Q: What does r2SCAN give for the (10-10) face of Fe2Co3Ga (space group P-3m1) (6.9 Å slab)?
A: The surface energy per unit area is 2.6 J/m².

Task: estimate the r²SCAN+rVV10 result for the (0001) face of Ta5W2 (space group R-3m) (13.0 Å slab).
Answer: E_vac − E_F 3.8 eV

Q: What does HSE12s give for the (010) surface of ScPdAu4 (space group C2/m) (17.3 Å film)?
A: The E_vac − E_F is 4.7 eV.

Q: What does r2SCAN give for the (110) face of TiIrCuAl (space group F-43m) (4.3 Å slab)?
A: The E_vac − E_F is 4.3 eV.